With r2SCAN meta-GGA, we obtain for CoNi₂PdN (No. 123) an unscreened Drude plasma energy of 3.60 eV, a minimum unscreened plasma energy over polarizations of 3.49 eV, a LSPR quality factor −ε′/ε″ (λ = 633 nm) of 0.18, a fraction of incident sunlight absorbed by an opaque specimen of 44 %, a visible light transmission (VLT) through a 10 nm film of 33 % and a hyperbolic window width of 0.00 eV. Calculations on Sm3Ir2Si2 (Cmcm) with r2SCAN meta-GGA yield an unscreened Drude plasma energy of 2.69 eV, a minimum unscreened plasma energy over polarizations of 1.85 eV, a lowest plasmon excitation energy of 15.72 eV, a fraction of incident sunlight absorbed by an opaque specimen of 48 %, a visible light transmission (VLT) through a 10 nm film of 27 % and a hyperbolic window width of 0.00 eV.